First-principles data

- Cu$_{2}$NiWS$_{5}$ (P3): r²SCAN+rVV10 (remark: the magnetic order is undecided) net magnetic moment μ 0.1 μ_B/atom
- Bi$_{2}$Sc$_{4}$Se$_{9}$ (C2/m): r²SCAN+rVV10 net magnetic moment μ 0.0 μ_B/atom
- Sc$_{6}$Rh$_{8}$Ir$_{8}$Ge$_{7}$ (Fm$\bar{3}$m): r2SCAN net magnetic moment μ 0.0 μ_B/atom
- columbite-type CdV$_{2}$O$_{6}$: r2SCAN net magnetic moment μ 0.0 μ_B/atom
- WSeF2 (Cmme): r²SCAN+U+rVV10 net magnetic moment μ 0.0 μ_B/atom
- ordered Zr$_{0.25}$Ti$_{0.75}$Mn$_{2}$ (P3m1): r2SCAN net magnetic moment μ 0.0 μ_B/atom
- CuCo$_{2}$Se$_{3}$ (Pnma): r²SCAN+rVV10 net magnetic moment μ 0.0 μ_B/atom
- CuSnO$_{3}$ (Ibca): r²SCAN+rVV10 net magnetic moment μ 0.0 μ_B/atom
- GeReTeS$_{2}$ (P2$_{1}$/c): vdW-DF-cx net magnetic moment μ 0.0 μ_B/atom
- ZrSnGe2 (Cmcm): r2SCAN net magnetic moment μ 0.0 μ_B/atom
- MnFeAl$_{4}$ (P4/mmm): r2SCAN net magnetic moment μ 0.0 μ_B/atom
- Sc$_{3}$Ag (I4/mcm): r2SCAN net magnetic moment μ 0.0 μ_B/atom